Computed values

Within r²SCAN+rVV10, the reaction N-H* + Ge(OEt)4 → N-Ge(OEt)3* + EtOH (first ligand exchange) on β-Si3N4(0001) surface with 6.0 NH2/nm² and 6.0 NH/nm² (periodic cell with a 1.50 nm² cross section) is found to have a highest occupied level of the slab (after the step, with any gaseous product gone, relative to vacuum) of -4.26 eV, a lowest unoccupied level of the slab (after the step, with any gaseous product gone, relative to vacuum) of -0.56 eV and a change in the cell's outward dipole (after the step, with any gaseous product gone, from the surface before the step) of -0.01 e Å.
The etch step *GaF + *NH + HCl(g) → *GaF-Cl + *NH-H (HCl splitting its H-Cl bond over GaF and NH) on GaN(10-10), with one F on each top Ga and one H on each top N (0.99 nm² cell) was studied in r²SCAN+rVV10, where its highest occupied level of the slab (before the step, relative to vacuum) equals -8.09 eV, its lowest unoccupied level of the slab (before the step, relative to vacuum) equals -5.20 eV and its change in the cell's outward dipole (at the transition state, from the surface before the step) equals -0.07 e Å.